Calculated properties

tetragonal (P42/nmc) ZrO2 with Si on 6.25% of the cation sites and Ce on 6.25% of the cation sites, stress-free, one quasi-random Zr28Si2Ce2O64 cell by HSE06 (remark: the same calculation in r2SCAN+rVV10 missed its lab check; the tetragonal cell is distorted, and is tetragonal only on average; the cell is held, and may deform if free) => mean static relative permittivity at constant strain 36.5, lowest principal clamped static permittivity ε^S 20.0, intermediate principal static dielectric constant (strain-clamped) 42.3, highest principal static k value at fixed strain 47.2
HfO2:Ba (Pca2₁, 3.12% cation-site substitution, 1.56% of O sites vacant for charge balance), zero pressure, one Hf31BaO63 SQS by HSE06 => mean static relative permittivity at constant strain 21.3, clamped static relative permittivity along a (long axis) 19.1, ε22^S (static) 22.3, κ along the polar axis c (static, fixed strain) 22.5